Simulation summary

cubic AlAs, point defect Cu_Al, 1 in 16 | TASK (remark: doubtful: the moment doesn't fit the electron count, so bands are partly filled on this k-mesh) | theoretical largest gap near EF 2.026 eV | theoretical highest occupied to lowest unoccupied eigenvalue gap 0.000 eV; vs experiment: undoped AlAs (zinc blende, F-43m): band gap = 2.2 eV (300 K)
Sr2OTe (P4/nmm) | DFT-HSE06 | theoretical largest gap near EF 2.839 eV | theoretical highest occupied to lowest unoccupied eigenvalue gap 2.839 eV
Ga5Al3P6As2 (Cm), Zn substituting for Al (next to 3 As and 1 P), 1 in 6 | DFT-PBEsol | theoretical largest gap near EF 1.183 eV | theoretical highest occupied to lowest unoccupied eigenvalue gap 0.000 eV
rubidium scandium telluride RbScTe2 (R3m), point defect V_Rb⁰, 28-atom cell | DFT-r2SCAN | theoretical largest gap near EF 1.303 eV | theoretical highest occupied to lowest unoccupied eigenvalue gap 0.000 eV
ferroelectric LiTaO3 | vdW-DF3-opt2 | theoretical largest gap near EF 3.784 eV | theoretical highest occupied to lowest unoccupied eigenvalue gap 3.784 eV; vs experiment: band gap = 4.7 eV
scandium indium gallium nitride ScIn2GaN4 (R3m), point defect Cd_In (site 2 of 2), 1 in 8 | TM | theoretical largest gap near EF 1.157 eV | theoretical highest occupied to lowest unoccupied eigenvalue gap 0.000 eV
Cs2PdI2Cl4 (I4/mmm), neutral I-on-Cl antisite, 36-atom cell | evGW0@PBEsol | theoretical largest gap near EF 1.536 eV | theoretical highest occupied to lowest unoccupied eigenvalue gap 1.536 eV
geikielite (MgTiO3) (R-3), Br substituting for O, 1 in 24 | GW (G0W0 from r²SCAN) | theoretical largest gap near EF 3.280 eV | theoretical highest occupied to lowest unoccupied eigenvalue gap 2.134 eV; vs experiment: undoped MgTiO3 (R-3): band gap = 3.7 eV (298 K)
francium lutetium silver bromide Fr2LuAgBr6 (I4/mmm), point defect I_Br, 1 in 18 | DFT-PBEsol | theoretical largest gap near EF 2.638 eV | theoretical highest occupied to lowest unoccupied eigenvalue gap 2.638 eV
Ga7P2As2Sb3 (Cm), neutral Sb-on-P antisite (site 2 of 2), 28-atom cell | GW (G0W0 from r²SCAN) | theoretical largest gap near EF 0.838 eV | theoretical highest occupied to lowest unoccupied eigenvalue gap 0.838 eV
Ag6SiSO8 (I41/amd), point defect Mn_Ag (4-fold site), 1 in 12 | DFT-HSE06 (remark: doubtful: the moment doesn't fit the electron count, so bands are partly filled on this k-mesh) | theoretical largest gap near EF 0.676 eV | theoretical highest occupied to lowest unoccupied eigenvalue gap 0.000 eV | net spin magnetization integrated over the cell 5 Bohr magnetons | largest local spin magnetic moment μ_spin 4.604 Bohr magnetons
spinel ZnGa2O4 (Fd-3m), point defect Se_Ga, 1 in 8 | DFT-HSE06 | theoretical largest gap near EF 2.038 eV | theoretical highest occupied to lowest unoccupied eigenvalue gap 2.038 eV | net spin magnetization integrated over the cell 1 Bohr magnetons | largest local spin magnetic moment μ_spin 0.368 Bohr magnetons